Compound  Space group  Method  Resistivity at 600 K by DMFT [μΩ cm]  Paramagnet's Seebeck coefficient at 600 K by DMFT [μV/K]
NdFe₆Ga₆  #71  r2SCAN+DMFT at 600 K with a fixed double counting, paramagnetic, with an assumed rate for phonons  149  -4